Simulation summary

- ordered ZnS0.625Se0.25Te0.125 [P3m1], +0.75% (0001) biaxial strain: r2SCAN meta-GGA lattice constant a 3.952 Å, lattice constant c 25.56 Å, density 4.655 g/cm³, mean distance to the nearest neighbour 2.373 Å, shortest distance from S to its first shell of neighbours 2.329 Å, longest distance from S to its first shell of neighbours 2.389 Å
- Cd3 Mn1 S3 Se1 [Amm2], +2% (001) biaxial strain: HSE06 hybrid DFT largest spin moment on one atom 4.485 μB
- Ba1 Fe1 O6 Sb1 [P312], AFM, alternating (0001) planes: PBEsol+SOC (remark: doubtful: it includes the strain energy of another functional's geometry) energy relative to the ferromagnetic start -2.65 meV per Fe atom
- K1 Na1 Se1 [P4/nmm]: DFT-LDA calculated band gap 1.8 eV
- Hf3 Nb1 O8 [P-4m2]: DFT (PBEsol) formation energy -3.3 eV per atom
- Au4 Ca1 Sn1 [F-43m]: PET-OMat-S (machine-learned potential) bulk modulus 82 GPa
- MgCd2Sc6In3 [C2/m]: HSE06 hybrid DFT density of states within about 0.4 eV of the Fermi level 0.562 states/eV per atom
- gold monosulfide (AuS) [P21/c]: MN12-SX calculated band gap 1.2 eV
- Al3 As7 Ga4 [R3], external pressure of 6 GPa: SOGGA calculated band gap 1.1 eV
- C6H9BrN2Se2 [C2/c], in the C6H9BrN2S2 lattice: rVV10 (remark: doubtful) hole mass (harmonic mean over directions) 2.883 m_e
- Li10 O9 Zn4 [P42/nmc], +1.5% biaxial (001) strain at constant perpendicular cell length: HSE06 hybrid DFT calculated smallest direct gap 4.037 eV, hole mass (harmonic mean over directions) 1.885 m_e, energy relative to the unstrained cell 3.206 meV/atom, mean in-plane stress, positive in tension 3.527 GPa
- Hf2 Pt1 Si4 Ta1 [Pmm2]: r2SCAN meta-GGA density 10.83 g/cm³, mean distance to the nearest neighbour 2.563 Å, lattice constant a 3.847 Å, lattice constant b 6.904 Å, lattice constant c 4.878 Å, mean distance from the Pt site to its 6 nearest neighbours 2.496 Å
- C14H8S2 [P21/c]: PBEsol+D3(BJ) (remark: doubtful: it includes the strain energy of another functional's geometry) formation energy 0.0 eV per atom
- Rh2 V1 [I4/mmm], in the CrRh2 lattice: r2SCAN meta-GGA bulk modulus 308 GPa
- Au1 Co2 Sn1 [P4/mmm], +2% (100) biaxial strain: r2SCAN meta-GGA calculated band gap 0.0 eV
- N1 Si1 Zr3 [Cmcm]: PET-OMat-S (machine-learned potential) (remark: without LO-TO splitting) highest zone-center phonon frequency 495 cm⁻¹
- Ba1 Cu1 O1 S1 [Pmmm]: PBEsol+DMFT largest lasting moment of a d shell in the paramagnet 0.006 μB, largest instantaneous moment of a d shell 0.365 μB, mass enhancement of the quasiparticles 1.001
- Ta2Ru2SiGe [Pm]: DFT (PBEsol) volume 15 Å³ per atom
- krypton (Kr) [Fm-3m]: DFT-LDA (remark: doubtful) hole mass (harmonic mean over directions) 2.557 m_e
- Pt1 S8 Sn3 [P-3m1]: rSCAN mean electron effective mass 0.55 electron masses
- Ga1 K1 Pb1 S4 [I-4], in the KGaSnS4 lattice: r2SCAN meta-GGA elastic constant C13 14.95 GPa, elastic constant C33 24.22 GPa, elastic constant C44 8.35 GPa, Poisson's ratio (Hill average) 0.311, longitudinal speed of sound in a polycrystal 3.024 km/s, transverse speed of sound in a polycrystal 1.583 km/s
- C6H16Al2Cl4N2 [P-1], external pressure of 1.5 GPa: GLLB-SC mean electron effective mass 0.92 electron masses
- Co5 Ru2 [C2/m]: DFT (PBEsol) density 10.76 g/cm³, mean distance to the nearest neighbour 2.470 Å, lattice constant a 7.885 Å, lattice constant b 3.510 Å, lattice constant c 5.592 Å, β of the conventional cell 97.66 °
- B1 Ca1 Li1 N2 [I-4m2]: HSE06 hybrid DFT bulk modulus 65 GPa